Calculated properties

Compound & Symmetry & System & Functional & Remark & Result \\
\hline
MoNi & P4/mmm & - & GGA-PBEsol & - & Θ$_{D}$ (elastic) 453.7 K \\
HfZr2TiSi4 & Pm & Na substituting for Zr (site 1 of 2), 1 in 8 & r²SCAN & - & substitutional energy 3.3 eV \\
orthorhombic ordered Ge$_{0.5}$Si$_{0.5}$O$_{2}$ & C222$_{1}$ & neutral oxygen vacancy (site 2 of 2), 24-atom supercell, referenced to the pure elements & PBEsol+D3 & doubtful: it includes the strain energy of another functional's geometry & E$_{f}$ 4.0 eV \\
MgCdZn4O6 & P1 & Cl substituting for O (site 2 of 6), 1 in 12 & GGA-PBEsol & - & length of lattice vector a 3.333 Å; b lattice parameter 5.443 Å; cell parameter along the c axis 8.842 Å; mean distance between the dopant and its 4 nearest neighbours 2.421 Å; atomic volume change ΔΩ/Ω$_{0}$ 5.664 % \\